crystal, symmetry, case, theory, remark, work function [eV]
Ti3W4, -, "(0001) film, approx. thickness: 13 Å, orientation: {111} (parent cubic basis), substitution: Re for outermost W", hybrid DFT (HSE06), -, 4.75
TiRhCuSn, No. 216, "(110) facet, film 8.8 angstroms in thickness", optB88-vdW, -, 4.51
CuAl5, No. 47, "(110) facet, film 4.5 angstroms in thickness", hybrid DFT (HSE06), doubtful, 4.31
Ba2CaBiO6, R-3, "(11-20) surface, 9.2 Å film", DFT (r2SCAN), -, 6.14